Computed values

Ca₆Sn₂NF in Fm3̄m, temperature: 600, bands: hse06, carriers: holes, doping: 19 | AMSET without the carriers' screening of phonons (r²SCAN's bands fitted to HSE06's, with spin-orbit coupling) | Seebeck coefficient calculated with AMSET at 600 K and a hole concentration of 10¹⁹ cm⁻³: 255 μV/K | p-type PF_max (AMSET, 600 K): 15.7 μW/(cm K²) | p-type PF_max (AMSET, best axis, 600 K): 15.7 μW/(cm K²) | AMSET p-type PF_best/PF_worst at 600 K and the optimal doping for the best axis: 1.0 | p-type zT_max at 600 K for an assumed κ_lat: 0.59
cadmium zinc sulfide (CdZn₃S₄) in Pmn2₁, temperature: 600, bands: hse06, carriers: holes, doping: 19 | AMSET without the carriers' screening of phonons (r²SCAN's bands fitted to HSE06's, without spin-orbit coupling) | Seebeck coefficient calculated with AMSET at 600 K and a hole concentration of 10¹⁹ cm⁻³: 474 μV/K | p-type PF_max (AMSET, 600 K): 11.2 μW/(cm K²) | p-type PF_max (AMSET, best axis, 600 K): 12.2 μW/(cm K²) | AMSET p-type PF_best/PF_worst at 600 K and the optimal doping for the best axis: 1.2 | p-type zT_max at 600 K for an assumed κ_lat: 0.45
Sr3AsP2 in P-62m, temperature: 600, bands: hse06, carriers: holes, doping: 19 | AMSET without the carriers' screening of phonons (r²SCAN's bands fitted to HSE06's, without spin-orbit coupling) | Seebeck coefficient calculated with AMSET at 600 K and a hole concentration of 10¹⁹ cm⁻³: 383 μV/K | p-type PF_max (AMSET, 600 K): 6.3 μW/(cm K²) | p-type PF_max (AMSET, best axis, 600 K): 9.3 μW/(cm K²) | AMSET p-type PF_best/PF_worst at 600 K and the optimal doping for the best axis: 1.9 | p-type zT_max at 600 K for an assumed κ_lat: 0.31
GeSi₇ in P4̄3m | AMSET without the carriers' screening of phonons (r²SCAN's bands fitted to HSE06's, with spin-orbit coupling) | Seebeck coefficient calculated with AMSET at 600 K and a hole concentration of 10¹⁹ cm⁻³: 425 μV/K | polar optical phonon scattering rate of holes in the pure crystal at 600 K: 0 per ps | fraction of hole scattering due to polar phonons in the pure crystal at 600 K: 0.00 % | AMSET electrical conductivity at 600 K for a hole concentration of 10¹⁹ cm⁻³: 326 S/cm
Ag₂CdGeTe₄ in Pc, temperature: 600, bands: hse06, carriers: holes, doping: 19 | AMSET without the carriers' screening of phonons (r²SCAN's bands fitted to HSE06's, with spin-orbit coupling) | Seebeck coefficient calculated with AMSET at 600 K and a hole concentration of 10¹⁹ cm⁻³: 367 μV/K | p-type PF_max (AMSET, 600 K): 15.9 μW/(cm K²) | p-type PF_max (AMSET, best axis, 600 K): 16.9 μW/(cm K²) | AMSET p-type PF_best/PF_worst at 600 K and the optimal doping for the best axis: 1.1 | p-type zT_max at 600 K for an assumed κ_lat: 0.63
Ca3SnSe4 in R-3m, temperature: 600, bands: hse06, carriers: holes, doping: 19 | AMSET without the carriers' screening of phonons (r²SCAN's bands fitted to HSE06's, with spin-orbit coupling) | Seebeck coefficient calculated with AMSET at 600 K and a hole concentration of 10¹⁹ cm⁻³: 377 μV/K | p-type PF_max (AMSET, 600 K): 2.0 μW/(cm K²) | p-type PF_max (AMSET, best axis, 600 K): 3.6 μW/(cm K²) | AMSET p-type PF_best/PF_worst at 600 K and the optimal doping for the best axis: 96.9 | p-type zT_max at 600 K for an assumed κ_lat: 0.11
Be₅Te₃Se₂ in C2, temperature: 600, bands: hse06, carriers: holes, doping: 19 | AMSET without the carriers' screening of phonons (r²SCAN's bands fitted to HSE06's, with spin-orbit coupling) | Seebeck coefficient calculated with AMSET at 600 K and a hole concentration of 10¹⁹ cm⁻³: 360 μV/K | p-type PF_max (AMSET, 600 K): 17.5 μW/(cm K²) | p-type PF_max (AMSET, best axis, 600 K): 19.0 μW/(cm K²) | AMSET p-type PF_best/PF_worst at 600 K and the optimal doping for the best axis: 1.2 | p-type zT_max at 600 K for an assumed κ_lat: 0.65
Cu₂CdSiSe₂S₂ in Pmn2₁, temperature: 600, bands: hse06, carriers: holes, doping: 19 | AMSET without the carriers' screening of phonons (r²SCAN's bands fitted to HSE06's, with spin-orbit coupling) | Seebeck coefficient calculated with AMSET at 600 K and a hole concentration of 10¹⁹ cm⁻³: 477 μV/K | p-type PF_max (AMSET, 600 K): 12.3 μW/(cm K²) | p-type PF_max (AMSET, best axis, 600 K): 25.1 μW/(cm K²) | AMSET p-type PF_best/PF_worst at 600 K and the optimal doping for the best axis: 4.8 | p-type zT_max at 600 K for an assumed κ_lat: 0.52
chalcopyrite CuAlSe2 in I-42d, temperature: 600, bands: hse06, carriers: holes, doping: 19 | AMSET without the carriers' screening of phonons (r²SCAN's bands fitted to HSE06's, without spin-orbit coupling) | Seebeck coefficient calculated with AMSET at 600 K and a hole concentration of 10¹⁹ cm⁻³: 468 μV/K | p-type PF_max (AMSET, 600 K): 20.5 μW/(cm K²) | p-type PF_max (AMSET, best axis, 600 K): 21.6 μW/(cm K²) | AMSET p-type PF_best/PF_worst at 600 K and the optimal doping for the best axis: 1.1 | p-type zT_max at 600 K for an assumed κ_lat: 0.68
barium lead telluride (BaPb₃Te₄) in R3̄m, temperature: 600, bands: hse06, carriers: holes, doping: 19 | AMSET without the carriers' screening of phonons (r²SCAN's bands fitted to HSE06's, with spin-orbit coupling) | Seebeck coefficient calculated with AMSET at 600 K and a hole concentration of 10¹⁹ cm⁻³: 411 μV/K | p-type PF_max (AMSET, 600 K): 9.2 μW/(cm K²) | p-type PF_max (AMSET, best axis, 600 K): 10.5 μW/(cm K²) | AMSET p-type PF_best/PF_worst at 600 K and the optimal doping for the best axis: 1.5 | p-type zT_max at 600 K for an assumed κ_lat: 0.44
1T-hafnium diselenide, temperature: 600, bands: hse06, carriers: holes, doping: 19 | AMSET without the carriers' screening of phonons (r²SCAN's bands fitted to HSE06's, with spin-orbit coupling) | Seebeck coefficient calculated with AMSET at 600 K and a hole concentration of 10¹⁹ cm⁻³: 365 μV/K | p-type PF_max (AMSET, 600 K): 10.5 μW/(cm K²) | p-type PF_max (AMSET, best axis, 600 K): 11.9 μW/(cm K²) | AMSET p-type PF_best/PF_worst at 600 K and the optimal doping for the best axis: 1.5 | p-type zT_max at 600 K for an assumed κ_lat: 0.43
ZnInAsS in R3m, temperature: 600, bands: hse06, carriers: holes, doping: 19 | AMSET without the carriers' screening of phonons (r²SCAN's bands fitted to HSE06's, without spin-orbit coupling) | Seebeck coefficient calculated with AMSET at 600 K and a hole concentration of 10¹⁹ cm⁻³: 399 μV/K | p-type PF_max (AMSET, 600 K): 18.2 μW/(cm K²) | p-type PF_max (AMSET, best axis, 600 K): 27.0 μW/(cm K²) | AMSET p-type PF_best/PF_worst at 600 K and the optimal doping for the best axis: 40.1 | p-type zT_max at 600 K for an assumed κ_lat: 0.68
gallium aluminum nitride (Ga₂AlN₃) in Cmc2₁, temperature: 600, bands: hse06, carriers: holes, doping: 19 | AMSET without the carriers' screening of phonons (r²SCAN's bands fitted to HSE06's, with spin-orbit coupling) | Seebeck coefficient calculated with AMSET at 600 K and a hole concentration of 10¹⁹ cm⁻³: 483 μV/K | p-type PF_max (AMSET, 600 K): 11.4 μW/(cm K²) | p-type PF_max (AMSET, best axis, 600 K): 12.0 μW/(cm K²) | AMSET p-type PF_best/PF_worst at 600 K and the optimal doping for the best axis: 1.1 | p-type zT_max at 600 K for an assumed κ_lat: 0.50
ThOTe in P4/nmm, temperature: 600, bands: hse06, carriers: holes, doping: 19 | AMSET without the carriers' screening of phonons (r²SCAN's bands fitted to HSE06's, with spin-orbit coupling) | Seebeck coefficient calculated with AMSET at 600 K and a hole concentration of 10¹⁹ cm⁻³: 233 μV/K | p-type PF_max (AMSET, 600 K): 3.7 μW/(cm K²) | p-type PF_max (AMSET, best axis, 600 K): 4.8 μW/(cm K²) | AMSET p-type PF_best/PF_worst at 600 K and the optimal doping for the best axis: 2.8 | p-type zT_max at 600 K for an assumed κ_lat: 0.19
Zn₂TeS in I4̄2d, temperature: 600, bands: hse06, carriers: holes, doping: 19 | AMSET without the carriers' screening of phonons (r²SCAN's bands fitted to HSE06's, with spin-orbit coupling) | Seebeck coefficient calculated with AMSET at 600 K and a hole concentration of 10¹⁹ cm⁻³: 381 μV/K | p-type PF_max (AMSET, 600 K): 9.8 μW/(cm K²) | p-type PF_max (AMSET, best axis, 600 K): 12.0 μW/(cm K²) | AMSET p-type PF_best/PF_worst at 600 K and the optimal doping for the best axis: 1.5 | p-type zT_max at 600 K for an assumed κ_lat: 0.37
silver aluminum telluride (AgAl₅Te₈) in P4̄2m | AMSET without the carriers' screening of phonons (r²SCAN's bands fitted to HSE06's, with spin-orbit coupling) | Seebeck coefficient calculated with AMSET at 600 K and a hole concentration of 10¹⁹ cm⁻³: 500 μV/K | polar optical phonon scattering rate of holes in the pure crystal at 600 K: 135.7 per ps
zinc-blende GeSi in F4̄3m | AMSET without the carriers' screening of phonons (r²SCAN's bands fitted to HSE06's, with spin-orbit coupling) | Seebeck coefficient calculated with AMSET at 600 K and a hole concentration of 10¹⁹ cm⁻³: 380 μV/K | polar optical phonon scattering rate of holes in the pure crystal at 600 K: 0 per ps | fraction of hole scattering due to polar phonons in the pure crystal at 600 K: 0.00 % | AMSET electrical conductivity at 600 K for a hole concentration of 10¹⁹ cm⁻³: 454 S/cm
1T-tin diselenide, temperature: 600, carriers: holes, doping: 19 | AMSET, without screening, in r²SCAN with spin-orbit coupling | Seebeck coefficient calculated with AMSET at 600 K and a hole concentration of 10¹⁹ cm⁻³: 473 μV/K
As2Te2Se in R-3m | AMSET without the carriers' screening of phonons (r²SCAN's bands fitted to HSE06's, with spin-orbit coupling) | Seebeck coefficient calculated with AMSET at 600 K and a hole concentration of 10¹⁹ cm⁻³: 421 μV/K | polar optical phonon scattering rate of holes in the pure crystal at 600 K: 85.2 per ps
AgCuZnSiTe₄ in I4̄, temperature: 600, bands: hse06, carriers: holes, doping: 19 | AMSET without the carriers' screening of phonons (r²SCAN's bands fitted to HSE06's, with spin-orbit coupling) | Seebeck coefficient calculated with AMSET at 600 K and a hole concentration of 10¹⁹ cm⁻³: 344 μV/K | p-type PF_max (AMSET, 600 K): 23.0 μW/(cm K²) | p-type PF_max (AMSET, best axis, 600 K): 23.6 μW/(cm K²) | AMSET p-type PF_best/PF_worst at 600 K and the optimal doping for the best axis: 1.1 | p-type zT_max at 600 K for an assumed κ_lat: 0.78
HgCd4Te5 in R3m, temperature: 600, bands: hse06, carriers: holes, doping: 19 | AMSET without the carriers' screening of phonons (r²SCAN's bands fitted to HSE06's, without spin-orbit coupling) | Seebeck coefficient calculated with AMSET at 600 K and a hole concentration of 10¹⁹ cm⁻³: 434 μV/K | p-type PF_max (AMSET, 600 K): 12.1 μW/(cm K²) | p-type PF_max (AMSET, best axis, 600 K): 13.5 μW/(cm K²) | AMSET p-type PF_best/PF_worst at 600 K and the optimal doping for the best axis: 1.4 | p-type zT_max at 600 K for an assumed κ_lat: 0.52
gallium aluminum nitride (GaAlN₂) in Pna2₁, temperature: 600, bands: hse06, carriers: holes, doping: 19 | AMSET without the carriers' screening of phonons (r²SCAN's bands fitted to HSE06's, with spin-orbit coupling) | Seebeck coefficient calculated with AMSET at 600 K and a hole concentration of 10¹⁹ cm⁻³: 474 μV/K | p-type PF_max (AMSET, 600 K): 10.5 μW/(cm K²) | p-type PF_max (AMSET, best axis, 600 K): 11.0 μW/(cm K²) | AMSET p-type PF_best/PF_worst at 600 K and the optimal doping for the best axis: 1.1 | p-type zT_max at 600 K for an assumed κ_lat: 0.44
Sb₂SeS₂ in R3̄m | AMSET without the carriers' screening of phonons (r²SCAN's bands fitted to HSE06's, with spin-orbit coupling) | Seebeck coefficient calculated with AMSET at 600 K and a hole concentration of 10¹⁹ cm⁻³: 385 μV/K | polar optical phonon scattering rate of holes in the pure crystal at 600 K: 138.0 per ps
SbSiTe3 in R-3 | AMSET without the carriers' screening of phonons (r²SCAN's bands fitted to HSE06's, with spin-orbit coupling) | Seebeck coefficient calculated with AMSET at 600 K and a hole concentration of 10¹⁹ cm⁻³: 374 μV/K | polar optical phonon scattering rate of holes in the pure crystal at 600 K: 118.3 per ps | fraction of hole scattering due to polar phonons in the pure crystal at 600 K: 89 % | AMSET electrical conductivity at 600 K for a hole concentration of 10¹⁹ cm⁻³: 38 S/cm
CsPN₂ in Cmce, temperature: 600, bands: hse06, carriers: holes, doping: 19 | AMSET without the carriers' screening of phonons (r²SCAN's bands fitted to HSE06's, with spin-orbit coupling) | Seebeck coefficient calculated with AMSET at 600 K and a hole concentration of 10¹⁹ cm⁻³: 496 μV/K | p-type PF_max (AMSET, 600 K): 3.8 μW/(cm K²) | p-type PF_max (AMSET, best axis, 600 K): 10.3 μW/(cm K²) | AMSET p-type PF_best/PF_worst at 600 K and the optimal doping for the best axis: 1000 | p-type zT_max at 600 K for an assumed κ_lat: 0.20
hexagonal gallium telluride | AMSET without the carriers' screening of phonons (r²SCAN's bands fitted to HSE06's, with spin-orbit coupling) | Seebeck coefficient calculated with AMSET at 600 K and a hole concentration of 10¹⁹ cm⁻³: 243 μV/K | polar optical phonon scattering rate of holes in the pure crystal at 600 K: 47.3 per ps | fraction of hole scattering due to polar phonons in the pure crystal at 600 K: 82 %
Rb₂GeS₃ in C2/m, temperature: 600, bands: hse06, carriers: holes, doping: 19 | AMSET without the carriers' screening of phonons (r²SCAN's bands fitted to HSE06's, with spin-orbit coupling) | Seebeck coefficient calculated with AMSET at 600 K and a hole concentration of 10¹⁹ cm⁻³: 552 μV/K | p-type PF_max (AMSET, 600 K): 0.4 μW/(cm K²) | p-type PF_max (AMSET, best axis, 600 K): 0.7 μW/(cm K²) | AMSET p-type PF_best/PF_worst at 600 K and the optimal doping for the best axis: 3.9 | p-type zT_max at 600 K for an assumed κ_lat: 0.02
B₂AsP in I4̄2d | AMSET without the carriers' screening of phonons (r²SCAN's bands fitted to HSE06's, with spin-orbit coupling) | Seebeck coefficient calculated with AMSET at 600 K and a hole concentration of 10¹⁹ cm⁻³: 420 μV/K | polar optical phonon scattering rate of holes in the pure crystal at 600 K: 1.3 per ps | AMSET p-type PF_best/PF_worst at 600 K and the optimal doping for the best axis: 1.0 | AMSET electrical conductivity at 600 K for a hole concentration of 10¹⁹ cm⁻³: 256 S/cm | hole drift mobility μ computed using AMSET at a carrier density of 10¹⁹ cm⁻³ and 600 K: 160 cm²/Vs
Bi₂Te₂S in R3̄m | AMSET without the carriers' screening of phonons (r²SCAN's bands fitted to HSE06's, with spin-orbit coupling) | Seebeck coefficient calculated with AMSET at 600 K and a hole concentration of 10¹⁹ cm⁻³: 354 μV/K | polar optical phonon scattering rate of holes in the pure crystal at 600 K: 110.9 per ps | fraction of hole scattering due to polar phonons in the pure crystal at 600 K: 75 % | AMSET electrical conductivity at 600 K for a hole concentration of 10¹⁹ cm⁻³: 86 S/cm
PbSb₂Te₄ in R3̄m, temperature: 600, carriers: holes, doping: 19 | AMSET, without screening, in r²SCAN with spin-orbit coupling | Seebeck coefficient calculated with AMSET at 600 K and a hole concentration of 10¹⁹ cm⁻³: 247 μV/K
wurtzstannite CZTS, temperature: 600, bands: hse06, carriers: holes, doping: 19 | AMSET without the carriers' screening of phonons (r²SCAN's bands fitted to HSE06's, with spin-orbit coupling) | Seebeck coefficient calculated with AMSET at 600 K and a hole concentration of 10¹⁹ cm⁻³: 441 μV/K | AMSET p-type PF_best/PF_worst at 600 K and the optimal doping for the best axis: 1.6
gold indium gallium oxide (Au₂InGaO₄) in P3̄m1 | AMSET without the carriers' screening of phonons (r²SCAN's bands fitted to HSE06's, with spin-orbit coupling) | Seebeck coefficient calculated with AMSET at 600 K and a hole concentration of 10¹⁹ cm⁻³: 488 μV/K | polar optical phonon scattering rate of holes in the pure crystal at 600 K: 139.0 per ps | fraction of hole scattering due to polar phonons in the pure crystal at 600 K: 85 %